compound & system & theory & remark & result \\
\hline
amorphous In-Zn oxide (In:Zn = 2:1) & In atom (bonded to 6 O at 2.09 to 2.44 Å), defect-free, quenched sample 8 & r²SCAN & such values missed their lab check, which had only other elements; a learned potential made the glass & quadrupole coupling C_Q of ¹¹⁵In 271 MHz; field-gradient asymmetry η 0.24 \\
amorphous In-Ga oxide (In:Ga = 2:1) & In atom (with a share of the trapped electrons; neighbours O at 2.09, 2.13 and 2.23 Å; nearest metal In at 2.83 Å; 3.17 Å from the defect) at interstitial H (charge -1; as a hydroxyl; nearest metals In at 2.8 Å, In at 2.9 Å, Ga at 2.9 Å, In at 3.0 Å and In at 3.1 Å) & LAK on r²SCAN geometries & such values missed their lab check, which had only other elements; a learned potential made the glass; metals trap two of the electrons, and in HSE06 such forms are almost never as stable as charge +1; includes a lasting rearrangement of the glass & quadrupole coupling C_Q of ¹¹⁵In -388 MHz; field-gradient asymmetry η 0.40 \\
amorphous In-Ga-Zn oxide (In:Ga:Zn = 2:1:1) & In atom (bonded to 5 O at 2.00 to 2.36 Å), defect-free, quenched sample 8 & HSE06 on r²SCAN geometries & such values missed their lab check, which had only other elements; a learned potential made the glass & quadrupole coupling C_Q of ¹¹⁵In -234 MHz \\
amorphous In-Zn oxide (In:Zn = 5:1) & In atom (bonded to 5 O; 2.83 Å from the defect) at an O vacancy holding one H (charge +1; as H on metal; the missing O was bonded to 3 In; nearest metals In at 1.9 Å, In at 2.0 Å, In at 2.1 Å, Zn at 3.5 Å and In at 3.5 Å) & HSE06 on r²SCAN geometries & such values missed their lab check, which had only other elements; a learned potential made the glass & quadrupole coupling C_Q of ¹¹⁵In -196 MHz \\
amorphous In-Ga-Zn oxide (In:Ga:Zn = 5:1:6) & In atom (bonded to 6 O; to 5 O without the defect; 3.17 Å from the defect) at an O vacancy (charge +2; the missing O was bonded to 3 In; nearest metals In at 2.1 Å, In at 2.3 Å, In at 2.4 Å, In at 3.0 Å and In at 3.2 Å) & HSE06 on r²SCAN geometries & such values missed their lab check, which had only other elements; a learned potential made the glass & quadrupole coupling C_Q of ¹¹⁵In -208 MHz \\
a-InGaZnO4 model prepared by cooling at 3 K/ps & In atom (bonded to 6 O; 3.87 Å from the defect) at interstitial H (charge -1; as a hydroxyl; nearest metals Ga at 2.4 Å, Ga at 2.4 Å, Zn at 2.6 Å, Ga at 3.2 Å and Ga at 3.3 Å) & r²SCAN & such values missed their lab check, which had only other elements; a learned potential made the glass; it may ionize in a larger cell; metals trap two of the electrons, and in HSE06 such forms are almost never as stable as charge +1 & quadrupole coupling C_Q of ¹¹⁵In -255 MHz; field-gradient asymmetry η 0.28 \\
In-Ga-Zn oxide (amorphous, 10:1:1 metal atomic ratio) & In atom (bonded to 6 O at 2.10 to 2.44 Å), defect-free, melt-quenched sample 7 & HSE06 on r²SCAN geometries & such values missed their lab check, which had only other elements; a learned potential made the glass; the sign means little, as η is near 1 & quadrupole coupling C_Q of ¹¹⁵In 146 MHz \\
In-Ga-Zn oxide (amorphous, 3:1:1 metal atomic ratio) & In atom (bonded to 5 O; to 6 O without the defect; 2.01 Å from the defect) at an O vacancy (charge 0; the missing O was bonded to 3 In; nearest metals In at 1.7 Å, In at 1.9 Å, In at 2.0 Å, In at 3.6 Å and Zn at 3.7 Å) & LAK on r²SCAN geometries & such values missed their lab check, which had only other elements; a learned potential made the glass & quadrupole coupling C_Q of ¹¹⁵In 185 MHz \\